{"formula": "La₈IrRuZn₆", "sg": "No. 65", "case": "at 2 GPa", "xc": "GGA-PBEsol", "average volume per atom [Å^3/atom]": 23.5}